Simulation summary

Formula	Symmetry	System	Theory	Remark	Result
atomic nitrogen adsorbed as a layer on Rh(211)	-	in-plane cell area 1.07 nm²	RPBE//rev-vdW-DF2	the surface itself rearranges; lies above a mixture of thinner and denser layers in rev-vdW-DF2	E_form per adsorbate (mean, 11.2 nm⁻², N₂(g) reference) 0.59 eV
interstitial N at the asymmetric 70° grain boundary (10 -6 -4 1)/(8 -6 -2 -9) in hcp Ru	-	site ranked 3 of 130 from the most stable by a learned potential, 0.99 solute atoms per nm²	PBEsol + Landauer transport	the same calculation in r2SCAN missed its lab check on pure metals' clean boundaries	solute contribution to the specific grain boundary resistance 0.030 fΩ m²; RA 0.793 fΩ m²; average reflection probability R for electrons incident from the (10 6̄ 4̄ 1) grain 52.6 %; average reflection probability R for electrons incident from the (8 6̄ 2̄ 9̄) grain 58.3 %; area-normalized Landauer conductance 0.6996 ×10¹⁵ S/m²
gas-phase reaction NbF4(NCO) → NbF4 + NCO	-	-	a collision-limit estimate on r2SCAN-D4//PBE0-D3(BJ)	not checked against measurements	log₁₀ of the upper-bound high-pressure-limit rate coefficient in s⁻¹ at 200 °C -23.7; log₁₀ of the upper-bound high-pressure-limit rate coefficient in s⁻¹ at 300 °C -16.3; log₁₀ of the upper-bound high-pressure-limit rate coefficient in s⁻¹ at 400 °C -11.0
dehydrated a-SiO₂ (strained, exposed Si sites, 1.4 free OH nm⁻²)	-	O atom (bonded to H and C; donating an H bond to O) of intact adsorbed acetic acid, adsorption density 0.69 nm⁻²	r2SCAN ΔSCF on r2SCAN+rVV10 geometries	not checked against measurements; one small patch, and a learned potential made the glass; the surface is metastable, as it has a lower form; at best metastable, as a reacted form is lower	ΔBE(O 1s) vs. O bonded to H and C in AcOH(g) 0.21 eV; initial-state part of the O 1s shift (relative to O bonded to H and C in gaseous AcOH) 1.54 eV; final-state (screening) part of the O 1s shift (relative to O bonded to H and C in gaseous AcOH) -1.33 eV
m-HfO₂	-	interstitial fluorine, q = -1	r²SCAN	such values missed their lab check, which had only other elements; the frozen core may make Hf's shifts 10 to 20% too large	ΔE_B(Hf 4f) w.r.t. perfect bulk (initial-state approx., 1 atom, 2.1 Å from defect center) -0.16 eV; ΔE_B(Hf 4f) w.r.t. perfect bulk (initial-state approx., 1 atom, 2.3 Å from defect center) -0.03 eV; ΔE_B(Hf 4f) w.r.t. perfect bulk (initial-state approx., 1 atom, 2.5 Å from defect center) 0.15 eV; ΔE_B(Hf 4f) w.r.t. perfect bulk (initial-state approx., 1 atom, 3.0 Å from defect center) -0.17 eV; ΔE_B(Hf 4f) w.r.t. perfect bulk (initial-state approx., 1 atom, 3.1 Å from defect center) -0.11 eV; ΔE_B(Hf 4f) w.r.t. perfect bulk (initial-state approx., 1 atom, 3.3 Å from defect center) -0.23 eV
the gas-phase reaction HCl + Si(OCH3)(OSiH3)3 → Si(OH)(OSiH3)3 + CH3Cl	-	second reactant: a molecular model of a methoxy group; surface modeled: silica	PBE0-D3(BJ)//ωB97X-D3(BJ)	not checked against measurements	ΔH‡(298 K) relative to separated reactants on the singlet surface 219.3 kJ mol⁻¹
Si₃N₄ (amorphous, surface NH₂: 4.3 nm⁻², surface NH: 4.3 nm⁻²)	-	etch step (*N)SiF3 + H2O(g) → *NH + SiF3(OH)(g) (H2O breaking the last Si-N back bond; once the site has reacted with 2 HF; the site also has a dative bond to *NH2), 1.16 nm² surface cell, reaction at Si breaking its 1.73 Å bond, initial-state bond distances 1.61, 1.61, 1.63 Å (F) and 1.73, 2.15 Å (N)	r2SCAN+rVV10	its edge-sharing tetrahedra may be unusually reactive; one patch of a glass that a learned potential made; one site of one small amorphous model; the surface is metastable, as it has a lower form	highest occupied orbital energy ε_HOMO of the slab relative to E_vac (post-step, any volatile product removed) -4.65 eV; lowest unoccupied eigenvalue of the reacted slab, referenced to the vacuum level, with no gas-phase products present -0.78 eV; Δμ per cell along the outward normal (final minus initial surface, any gaseous product removed) 0.18 e Å
amorphous InGaZnO₄ quenched at 270 K/ps	-	In atom (bonded to 5 O; 3.05 Å from the defect) at interstitial H (charge +1; as a hydroxyl; nearest metals Zn at 2.4 Å, Zn at 2.5 Å, Ga at 2.6 Å, In at 2.8 Å and Zn at 2.8 Å)	HSE06 on r2SCAN geometries	such values missed their lab check, which had only other elements; a learned potential made the glass; includes a lasting rearrangement of the glass	¹¹⁵In NMR quadrupolar coupling parameter C_Q -169 MHz
nitrogen substituting for oxygen in amorphous Ga₂O₃	-	at an O site with original Ga–O bond lengths of 1.81, 1.87 and 1.92 Å	r²SCAN	a learned potential made the glass; not checked against measurements, and a related check on crystals missed; a single hole may be bound too weakly; one site in one model	(+1/0) CTL below the CBM 1.54 eV; (0/-1) CTL below the CBM 1.41 eV; (+1/0) CTL above the VBM 0.87 eV; (0/-1) CTL above the VBM 1.00 eV
ZrHCl⁻ + Cl dissociation channel of electron attachment to an isolated ZrHCl₂ molecule	-	-	ωB97M-V//ωB97X-D3(BJ)	not checked against measurements	thermodynamic energy threshold E_thr at 0 K 4.23 eV
2H-WSe2	P63/mmc	Sn on Se's site	r2SCAN+rVV10 with HSE06 band edges	-	zero-phonon line for electron capture in charge state 0 0.85 eV; E_rel (e⁻ capture at q = 0) 0.14 eV; avg. phonon energy (e⁻ capture at q = 0) 18 meV; lower bound on the Huang–Rhys factor S for electron capture in charge state 0 7.8; classical activation energy for non-radiative electron capture by a centre of charge 0 0.90 eV; emission bandwidth at 300 K for electron capture by a center of charge 0 0.20 eV
3R-MoS₂	#160	aluminum substitutional on molybdenum	HSE06	a charge may not be stable; not checked against measurements	(-2/-3) CTL above the VBM 1.18 eV; (-2/-3) CTL below the CBM 0.15 eV
hexagonal wurtzite GaN having Mg on 12.5% of its cation sites and compensating vacancies on 4.17% of its N sites	-	σ = 0, single SQS configuration, Ga₄₂Mg₆N₄₆	HSE06	not checked against measurements	a-axis lattice parameter 3.219 angstrom; cell parameter c 5.209 angstrom
p(2×2) asymmetric-dimer reconstruction of clean Si(100)	-	surface Si atom (bonded to 3 Si, and to O of the adsorbate; 0.3 Å below the adsorbate-free surface's top heavy atom) beside intact adsorbed Co(CO)3(NO), adsorption density 0.85 nm⁻²	r2SCAN+rVV10	-	shortest Si–Si bond length 2.32 angstrom; largest bonded Si–Si distance 2.42 angstrom; distance from surface Si to the bonded O atom of the adsorbate 1.72 angstrom
neutral complex [Zr(C₂H₅O₂)(OH)₃(H₂O)] in water	-	distorted octahedral, singlet, ligand bound by 1 alcohol O and 1 alcohol OH, protonated at coordinated alcohol O; ligand, in any protonation state: ethylene glycol	ωB97M-V/SMD//B3LYP-D4 with no outer waters	-	Wiberg bond order from Zr to the ligand's alcohol O 0.73; Wiberg bond order from Zr to the ligand's alcohol OH 0.27; WBI_min(Zr–OH) 0.78; maximum Zr–OH Wiberg bond index 0.82; Wiberg index of the zirconium–water bond 0.25
4H-SiC	-	vacant silicon site, 4H polytype, charge -3, spin 1/2, on the quasi-cubic site of Si, about Cs symmetry, nucleus: Si with 4 C at 1.83 to 1.91 Å, 1.83 Å from the atom with the most spin, mean of 2 alike	DD-PBE0 on HSE06 geometries	the isotropic part lacks core polarization	A_iso(²⁹Si) 28.4 MHz; ²⁹Si anisotropic hyperfine parameter b (with A∥ = a + 2b) 0.59 MHz
bare cobalt(0001)	-	bis(ethylcyclopentadienyl)ruthenium adsorbed on a full inhibitor layer of ethanol (bound by EtOH → C2H5O* + ½ H2; 5.4 per nm²), A = 1.47 nm² per cell	transition-state theory on r2SCAN+rVV10	not checked against measurements; with estimated vibrations	log10 k_des (k_des in s⁻¹) for desorption of the intact molecule at 150 °C 12.0
indium gallium oxide (amorphous, 1 In per 5 Ga)	-	O atom (bonded to 1 In and 2 Ga; 2.81 Å from the defect) at interstitial H (charge -1; as H on metal; nearest metals Ga at 1.6 Å, In at 2.5 Å, Ga at 3.0 Å, Ga at 3.2 Å and Ga at 3.5 Å)	r²SCAN	such values missed their lab check; a learned potential made the glass; usually not the lowest form at this charge	¹⁷O quadrupolar coupling constant C_Q 6.11 MHz; quadrupolar asymmetry parameter η_Q 0.55
zinc-blende SiGe	F-43m	Ta on Si's site, an ordered alloy, net spin 1 μB at charge 0 and 2 μB at charge -1	r²SCAN	such values missed their lab check	emission bandwidth at 0 K for electron capture by a center of charge 0 0.05 eV; PL FWHM (0 K, hole capture, initial charge -1) 0.05 eV
organosilicate glass (SiCOH) with CH3/Si = 2/3 (Si₂₇C₁₈O₄₅H₅₄ model)	-	reaction Si-O + H2 → Si-H + H-O of one molecule with one Si-O bond, typical-bond average, N = 3	rev-vdW-DF2 on r2SCAN+rVV10 geometries	barely checked against measurements; the glass is a bond-switching model; probably about 0.2 eV too low, to judge by coupled cluster on molecules	reaction barrier measured from the free molecule and the empty glass 2.62 eV; barrier height from the molecule's lowest-energy configuration adjacent to the bond 2.71 eV
indium gallium oxide (amorphous, 3 In per 1 Ga)	-	In atom (bonded to 6 O at 2.07 to 2.49 Å), melt-quench model no. 2, without defects	r2SCAN with semicore states	such values missed their lab check, which had only other elements; a learned potential made the glass	¹¹⁵In NMR quadrupolar coupling parameter C_Q -311 MHz
missing gallium atom near the interface of amorphous Al₂O₃ grown on amorphous InGaZnO₄	-	within non-crystalline InGaZnO₄, 0.4 Å from interface no. 1	HSE06	one site in one model; the glass itself may hold the carrier; includes a wider rearrangement of the stack; this method missed its lab check	(+1/-1) charge transition level above the a-InGaZnO₄ VBM 1.99 eV; (+1/-3) charge transition level above the a-InGaZnO₄ VBM 2.00 eV; (-1/-3) charge transition level above the a-InGaZnO₄ VBM 2.01 eV
Be-doped rock-salt MgO (4 Be replacing Mg in 16 formula units)	-	(111) thin film with -1% in-plane biaxial strain, single quasirandom configuration, P1 space group	r2SCAN+rVV10	not checked against measurements; for one orientation of the dopants	average Be–ligand bond length 1.594 angstrom; shortest bond distance involving beryllium 1.547 angstrom; effective CN of Be atoms 2.9; maximum Be displacement from the ideal position 0.91 angstrom; average Mg–ligand bond length 2.068 angstrom; shortest bond distance involving magnesium 1.961 angstrom
clean (100)-oriented TiN surface	-	reaction BuCCH → C6H9* + H* (by C-H scission, on the surface's metal atoms; BuCCH = 1-hexyne), A = 1.16 nm² per cell	RPBE//r2SCAN+rVV10	not checked against measurements	reaction energy from the separated reactants to the adsorbed products, with the surface annealed 0.78 eV
wurtzite GaN doped with 33.3% In on the cation sites	-	σ = 0, single SQS configuration, Ga₃₂In₁₆N₄₈	HSE06	not checked against measurements	a-axis lattice parameter 3.301 angstrom; cell parameter c 5.350 angstrom
HfCl₂Br⁻ + Cl dissociation channel of electron attachment to an isolated HfCl₃Br molecule	-	-	ωB97M-V//ωB97X-D3(BJ)	not checked against measurements	thermodynamic energy threshold E_thr at 0 K 3.86 eV
In-Nb co-doped Pbcn HfO₂ (3.12 cat.% In, 3.12 cat.% Nb)	-	σ = 0, single SQS configuration, Hf₃₀InNbO₆₄	r²SCAN	not checked against measurements	shortest edge length of the pseudo-cubic unit cell 4.902 angstrom; length of the middle pseudocubic axis 5.220 angstrom; largest pseudocubic lattice parameter 5.742 angstrom
dissociative electron ionisation of an isolated Hf(SH)₄ molecule into Hf(SH)₃⁺, neutral SH and 2 outgoing electrons	-	-	r2SCAN-D4//ωB97X-D3(BJ)	not checked against measurements	thermodynamic energy threshold E_thr at 0 K 11.04 eV
gaseous Cu(allyl)2	-	name: bis(allyl)copper	r2SCAN-D4//ωB97X-D3(BJ)	not checked against measurements	vertical IE 6.21 eV; adiabatic ionization energy 5.76 eV; VEA 0.48 eV; adiabatic electron affinity (rearranged anion) 1.54 eV; vertical photodetachment energy of the anion in its rearranged form 2.50 eV
amorphous In-Ga-Zn oxide (In:Ga:Zn = 3:1:2)	-	In atom (bonded to 5 O; 3.79 Å from the defect) at an O vacancy holding one H (charge +1; as H on metal; the missing O was bonded to 1 In and 3 Zn; nearest metals Zn at 2.0 Å, In at 2.1 Å, Zn at 2.4 Å, Zn at 2.5 Å and Zn at 3.4 Å)	LAK on r2SCAN geometries	such values missed their lab check, which had only other elements; a learned potential made the glass	¹¹⁵In NMR quadrupolar coupling parameter C_Q 164 MHz
ligand redistribution TiF₄(g) + AlCl₃(g) → TiClF₃(g) + AlCl₂F(g)	-	-	ωB97X-D3(BJ)	-	distance between the newly bonded Ti and Cl atoms in the first product 2.17 angstrom; Mayer bond order of the new Ti-Cl bond in the first product 1.12; Ti Hirshfeld charge (first product) 0.74 e; r(Al–F) for the bond formed in the second product 1.64 angstrom; Mayer bond order of the second product's new aluminum–fluorine bond 1.15; Al Hirshfeld charge (product 2) 0.64 e
α-Al₂O₃	#167	hydrogen–silicon defect pair (Hᵢ–Si_Al), charge -1, C3 symmetry, local vibrational mode: the highest of 2, mainly a stretch of Si-H	HSE06 at r2SCAN's lattice	rough, as the stretch pulls hard on its neighbours	ω_harm 2848 1/cm